r2SCAN on r2SCAN+rVV10 geometries predicts that the reaction Si-Si + H2O → Si-OH + H-Si of one molecule with one Si-Si bond in amorphous hydrogenated silicon carbide (a-SiC:H) containing 42 at.% hydrogen (Si₄₀C₄₄H₆₀ model) (at one 2.49 Å bond picked for a low product, with the attacked Si bonded to 1 H, 2 C and 1 Si, and the leaving Si to 3 C and 1 Si at angles of 98°, 107° and 135° to the bond) (remark: not checked against measurements; the glass is a bond-switching model) has an insertion energy of the intact molecule from the gas phase to a site beside the bond in the empty glass of -0.07 eV.
PBE0-D3(BJ) on r2SCAN+rVV10 geometries gives the reaction Al-O + H2O → Al-OH + H-O of one molecule with one Al-O bond in a-Al₃O₃N (single site selected for low E_TS, d(Al–O) = 1.85 Å, attacked Al bonded to 4 O + 1 N, leaving O to 3 Al, ∠Al–O–Al = 132° and 139° from this bond) (remark: not checked against measurements; a learned potential made the glass; other bonds change too; the search is unsure in glasses with a metal) an insertion energy of the intact molecule from the gas phase to a site beside the bond in the empty glass of -0.13 eV.